Simulation summary

1. amorphous AlOF, ligand transfer F* + SiHCl(CH3)2 → H* + SiFCl(CH3)2, which hands H to a top Al atom (originally bonded to 4 F and 2 O), cell area 1.39 nm²: RPBE//r2SCAN+rVV10 (remark: r2SCAN+rVV10 missed its lab check on barriers; a lower path may exist; includes a rearrangement after desorption; one site of one small amorphous model; the barrier may be largely the molecule's release from another site; the starting site has a lower form) overall barrier (largest rise from any state to a later one, desorption included) 1.94 eV
2. 4H-SiC (space group P63mc), N on C's site next to interstitial N, on the quasi-cubic site of C, net spin 1 μB at charge +1 and 0 μB at charge 0, in a metastable form at charge 0: HISS + one-dimensional multiphonon theory with HSE06 coupling (remark: it has rearranged away from the named sites; the carrier changes its orbital on the way; from an extrapolated curve; such values missed their lab check badly, and real capture can be far faster) direct multiphonon capture cross-section at 300 K (hole capture at charge 0) 3.5e-15 cm²
3. outward transport of oxygen atoms at the TaSi₂ (101̄2) facet terminated by silicon, 10 O adatoms per cell (9.8 nm⁻²), the most weakly bound one resurfacing from its preferred site at most 2.15 Å deep to its preferred surface site while the rest remain adsorbed: BEEF-vdW on rescaled rev-vdW-DF2 geometries (remark: not checked against measurements; a whole plane shifted sideways, so it may depend on the slab's size) overall barrier (without zero-point energy) 2.48 eV
4. adsorbed cyclo[CH(SiCl₃)CHCHCHCH] on tetragonal MoSi₂(110) with Mo/Si termination: detailed balance with unit sticking on r2SCAN+rVV10//rev-vdW-DF2 (remark: the same calculation in rev-vdW-DF2 missed its lab check on binding energies; some starts fell apart, so it may be short-lived) log10 of the desorption rate constant in s⁻¹ (200 °C) -0.7, log10 of the desorption rate constant in s⁻¹ (300 °C) 2.8, log10 of the desorption rate constant in s⁻¹ (400 °C) 5.3
5. gaseous TaCl4(O2CH), name: tetrachloro(formato)tantalum: G0W0@ωB97X-D3(BJ)//ωB97X-D3(BJ) (remark: not checked against measurements) binding energy of occupied level 19 (counted from the highest, with levels of like energy grouped) 25.3 eV, binding energy of occupied level 20 (counted from the highest, with levels of like energy grouped) 31.8 eV, binding energy of occupied level 21 (counted from the highest, with levels of like energy grouped) 35.0 eV
6. OH-terminated α-cristobalite SiO₂(101), 4.9 single SiOH/nm², reaction O-Co(iPr-amd)* + H2S → O-Co(SH)* + HiPr-amd (co-reactant's ligand exchange; following O-H* + Co(iPr-amd)2 → O-Co(iPr-amd)* + HiPr-amd; the grafted Co is bonded to one O and one OH of the surface; iPr-amd = N,N'-diisopropylacetamidinato), surface supercell of 1.63 nm²: transition-state theory on r2SCAN+rVV10 (remark: this method missed its lab check on barriers; the products lie above the transition state; the reference surface isn't in its lowest form; the reference surface relaxed to a lower form) log10 of the rate of crossing the barrier in s⁻¹ (from the gas at 1 Torr, per free site, 300 °C) 4.8, log10 of the rate of crossing the barrier in s⁻¹ (from the gas at 1 Torr, per free site, 400 °C) 4.3, log10 of the rate constant of crossing the barrier in s⁻¹ (from the adsorbed state, 100 °C) 10.9, log10 of the rate constant of crossing the barrier in s⁻¹ (from the adsorbed state, 200 °C) 11.1, log10 of the rate constant of crossing the barrier in s⁻¹ (from the adsorbed state, 300 °C) 11.2, log10 of the rate constant of crossing the barrier in s⁻¹ (from the adsorbed state, 400 °C) 11.3
7. splitting in aqueous solution, by the F⁻ anion with the NH₄⁺ cation, of the Si–N bond in the Si(NH₂)(OH)₂-NHSiH₃ cluster used to model silicon nitride, 1 M pre-complexed etchant, +3 explicit H2O, associative route: ωB97M-V/C-PCM//B3LYP-D4 (remark: this method missed its lab check; the change with temperature is unreliable; probably overstates the barrier, as another protonated group would leave first; ωB97M-V's Si-N barriers are far below those from measured etch rates) log10 of the Eyring rate per bond in s⁻¹ (80 °C, 1 mol/L of preassociated etchant) 2.8
8. low-density non-crystalline InGaZnO₄ (mass density 5.24 g/cm³), O atom (of a hydroxyl; neighbours Ga at 1.86 Å (which has 4 O), Zn at 1.92 Å (4 O); H at 0.982 Å; 0.98 Å from the defect) at interstitial H (charge +1; as a hydroxyl; nearest metals Ga at 2.4 Å, Zn at 2.4 Å, In at 3.1 Å, Ga at 3.3 Å and Ga at 3.3 Å): r2SCAN with half a core hole (remark: such values missed their lab check; a learned potential made the glass) shift of the onset of the O K-edge absorption (relative to the same atom without the defect) 1.93 eV, shift of the centroid of the O K-edge absorption (relative to the same atom without the defect) 1.53 eV
9. TiSi2 (space group Fddd), free-standing 2.98 nm thick (001) film, with a the shortest axis and c the longest, 14 atomic layers, with 5.1 N atoms/nm² adsorbed in an ordered layer on the top face, 300 K, current along [1-10], by projection on atomic spheres: r2SCAN (remark: magnetic here, unlike the bulk, perhaps spuriously; functionals differ widely on its moments) share of the ballistic conductance carried by surface states (over 75% of their weight within 5 Å of the surface) 4 %
10. the reaction Ru(Me-amd)2(CO)2* → Ru(CH3NC(CH3)NCH2)(Me-amd)(CO)2* + H* on Ru(0001) precovered with 1.3 Me-amd per nm², 1.59 nm² cell, Me-amd: N,N'-dimethylacetamidinate: harmonic transition-state theory on optB88-vdW//rev-vdW-DF2 (remark: the same calculation in rev-vdW-DF2 missed its lab check on clean surfaces' barriers; the search may have missed a lower arrangement of the layer; may be too fast, as any rise to the separated fragments isn't counted) log10 of the forward rate constant in s⁻¹ (200 °C) 8.6, log10 of the forward rate constant in s⁻¹ (300 °C) 9.4, log10 of the forward rate constant in s⁻¹ (400 °C) 10.0, log10 of the reaction probability per collision from the gas (300 °C, if the layer doesn't block it) 0.0
11. (101̄0) face of GaN with one F adsorbed on each topmost Ga site and one H on each topmost N site, etch step *GaF + HF(g) → *GaF-F + H (on 1 N) (HF splitting its H-F bond), in-plane cell area of 0.99 nm²: rev-vdW-DF2//r2SCAN+rVV10 (remark: not checked against measurements; a higher saddle may lie on the way; the saddle covers only a later part of the step) activation barrier (from the adsorbed state) 1.83 eV, transition-state energy (relative to the separated reactants) 1.31 eV
12. barium stannate (BaSnO₃) (space group Pm3̄m), decohesion between adjacent (110) planes, Pm-3m perovskite, cleavage through an atomic plane with its atoms shared between the two fracture surfaces, O termination on both: r2SCAN (remark: not checked against measurements; this cut was chosen for its relaxed work, and a flat one may break fewer bonds) rigid work of separation (both faces together, unrelaxed) 4.02 J/m², peak traction (in rigid separation) 26.1 GPa, opening at the peak traction 0.53 Å, rigid work of separation per broken bond 0.76 eV
13. (111)-oriented polar orthorhombic ZrO₂ (space group Pca2_1) between short-circuited (0001)-oriented ruthenium electrodes, 6 cation planes thick, hcp Ru strained to fit the film, abrupt single-domain model, polarization counted from cubic fluorite, with 1/2 O added and 1/2 H added for each outermost cation at its top interface, at the bottom electrode: PBEsol with a finer k-mesh on r2SCAN+rVV10 geometries (remark: the same calculation in r2SCAN+rVV10 missed its lab check; includes any change in the interface's bonding) change in the electron barrier on polarization switching (pointing away from the electrode minus toward it) -0.17 eV
14. adsorbate-free α-Al₂O₃(11̄02), etch step CH3Cl(g) → CH3 (on 1 O) + Cl (on 1 Al) (CH3Cl breaking its C-Cl bond), in-plane cell area of 1.22 nm²: HSE06-D3(BJ)//r2SCAN+rVV10 (remark: not checked against measurements) adsorption energy before reaction (negative if bound) -0.82 eV, reaction energy (from the separated reactants to the product) -1.23 eV
15. Ruddlesden-Popper phase Ca₅Hf₄O₁₃, space group Cmc2_1, stress-free, a ≤ b (ideal Ruddlesden-Popper axes), single-domain crystal at 0 K under fixed strain: r2SCAN+rVV10 with PBEsol's Born charges and ε∞ (remark: not checked against measurements) static permittivity along a 22.2, static permittivity along b 22.2, static permittivity along c 22.9
16. hydroxylated β-Ga2O3(010), with 5.8 terminal OH and 5.8 bridging OH per nm², surface O atom (bonded to Ga, and to Mo of the adsorbate; 1.7 Å below the adsorbate-free surface's top heavy atom) beside intact adsorbed MoF6, coverage 0.73 per nm²: r2SCAN on r2SCAN+rVV10 geometries (remark: at best metastable, as a reacted form is lower; a bond of the surface opens) Bader charge of O (ground state) -1.02 e
17. diffusion of the substitutional Ti–V_Al complex along the [11̄0]-axis Σ3 (111) symmetric tilt grain boundary of RhAl (CsCl type): r2SCAN (remark: not checked against measurements) segregation energy from the same defect in bulk RhAl (negative if bound) -1.03 eV
18. hydroxylated monoclinic ZrO2(-111), with 4.5 bridging OH per nm², surface Zr atom (bonded to 6 O and H; 1.3 Å below the adsorbate-free surface's top heavy atom) beside the adsorbed product of the step O-H* + SiH2Cl2 → O-SiH2Cl* + HCl, coverage 0.75 per nm²: r2SCAN ΔSCF on r2SCAN+rVV10 geometries (remark: its lab check passed, but had no case like this; the product may have lower forms; less sure for a transition metal in a compound) core-level Zr 3d5/2 binding-energy shift (relative to the substrate's own line) 0.12 eV, initial-state part of the Zr 3d5/2 shift (relative to the substrate's own line) 0.07 eV, final-state (screening) part of the Zr 3d5/2 shift (relative to the substrate's own line) 0.05 eV
19. cleavage of the In–P bond by aqueous OH⁻ in the In(OH)₂(H₂O)-PH₂ cluster model of InP, extra explicit H2O: 4, etchant: 1 mol/L, reaction type: hydrolysis: LC-ωPBE-D3(BJ)/SMD//B3LYP-D4 (remark: this method missed its lab check; the change with temperature is unreliable; the metal has fewer neighbors than in many solids, so may react far more easily than its film; the metal may hold too few waters; ωB97M-V's barriers on metals are below measured ones) log10 of the Eyring rate per bond in s⁻¹ (80 °C, 1 mol/L of etchant) -2.1
20. Ga dangling bond (backed by two As and one O) with Si in place of the Ga near the interface of Al2O3 on cation-terminated In0.5Ga0.5As(001), within In₀.₅Ga₀.₅As at 0.3 Å from interface 2, formed by Al₂O₃ and the lower In₀.₅Ga₀.₅As(001) surface ending in a cation plane: TASK (remark: one site in one model; one charge is only metastable; the same calculation in HSE06 missed its lab check) transition level above valence band of In0.5Ga0.5As (0/-1) 1.39 eV, transition level above valence band of In0.5Ga0.5As (-1/-2) 1.58 eV
21. NbB2 (space group P6/mmm), Ta on Nb's site: optB86b-vdW on r2SCAN geometries (remark: not checked against measurements) solution energy (against bulk Ta and bulk Nb) 0.20 eV
22. amorphous In-Zn oxide (In:Zn = 5:1), O atom (bonded to 3 In and 1 Zn; 3.54 Å from the defect) at an O vacancy holding two H (charge 0; as two H on metals; the missing O was bonded to 3 In; nearest metals In at 2.0 Å, In at 2.1 Å, In at 2.2 Å, In at 3.3 Å and Zn at 3.3 Å): LAK on r2SCAN geometries (remark: such values missed their lab check; a learned potential made the glass) quadrupole coupling C_Q of ¹⁷O -1.82 MHz
23. monoclinic hafnia (space group P2₁/c), substitutional fluorine impurity at the oxygen site adjacent to a substitutional zirconium impurity at the hafnium site, charge 0, spin 1/2, on the O site with 3 Hf at a mean 2.08 Å, about C1 symmetry, nucleus: Hf with 7 O at 2.03 to 2.25 Å, 3.37 Å from the atom with the most spin: r2SCAN on HSE06 geometries net spin on the atom (in its Voronoi cell) 0.028 electrons
24. Si₃H₈* → SiH₃SiHSiH₃* + H* on the Si-terminated CoSi₂(111) surface with 3.6 CO/nm² preadsorbed, A = 1.12 nm²: harmonic transition-state theory on r2SCAN+rVV10//rev-vdW-DF2 (remark: the same calculation in rev-vdW-DF2 missed its lab check on clean surfaces' barriers; any barrier to entering the layer is left out) log10 of the reaction probability per collision from the gas (300 °C, if the layer doesn't block it) -4.6